We ran HSE06 on B substituting for C (next to 2 Ta and 4 Ti) in TaTi3C4 (Pm-3m) (1 in 16) and found that its density of states N(E) averaged over approximately EF ± 0.4 eV is 0.177 states/eV per atom.